{"formula": "initially bare Si(100), with buckled dimers (p(2×2)), after adding 13.5 F per nm²", "case": "one impact of a neutral 25 eV Ar atom, incident along the normal, aimed at a point 0.1 Å from the middle of the widest gap between the top atoms, on a line that passes 1.44 Å from F 0.5 Å below the top and 0.89 Å from Si 3.5 Å below the top, slab at 0 K, depths below the host's highest atom, negative above it", "xc": "r²SCAN molecular dynamics", "remark": "one trajectory, not a mean", "kinetic energy of the projectile (at 38.7 fs) [eV]": 17.67, "kinetic energy of the projectile (at 46.1 fs) [eV]": 13.40, "kinetic energy of the projectile (at 55.5 fs) [eV]": 4.86, "kinetic energy of the projectile (at 181.6 fs) [eV]": 0.20, "kinetic energy of the projectile (at 358.5 fs) [eV]": 1.23, "kinetic energy of the projectile (at 469.5 fs) [eV]": 0.33}
{"formula": "clean W(100) surface", "case": "one impact of a neutral 8 eV He atom, incidence ⊥ surface, top-layer W 0.42 Å off the incident axis, another W 1.76 Å off it at depth 1.5 Å, slab T = 0 K, depth from the top host atom (+ below, − above)", "xc": "r²SCAN molecular dynamics", "remark": "one trajectory, not a mean", "kinetic energy of the projectile (at 20.2 fs) [eV]": 6.92, "kinetic energy of the projectile (at 23.7 fs) [eV]": 7.25, "kinetic energy of the projectile (at 27.1 fs) [eV]": 7.43, "kinetic energy of the projectile (at 30.6 fs) [eV]": 7.49, "kinetic energy of the projectile (at 34 fs) [eV]": 7.50}